DFT results

Crystal	Symmetry	Functional	Elastic Debye temperature [K]
MgHg2S3	No. 36	DFT-r2SCAN	194.7
Ti2CSn	No. 12	HSE12s	449.7
W2PtPd3	No. 25	DFT-PBEsol	382.3
Na2LiRh3S6	R-3	DFT-HSE06	385.3